DFT results

TiPbO$_3$ (No. 221), fixed BaTiO$_3$ cell by DFT-PBEsol → calculated smallest direct gap 1.623 eV
Bi$_4$Se$_3$Te$_3$, two-dimensional crystal by DFT-r2SCAN → mean distance to the nearest neighbour 2.993 Å, height between the outermost atoms 7.320 Å, lattice constant a 4.275 Å, lattice constant b 7.405 Å, mean distance from the Bi site to its 6 nearest neighbours 3.054 Å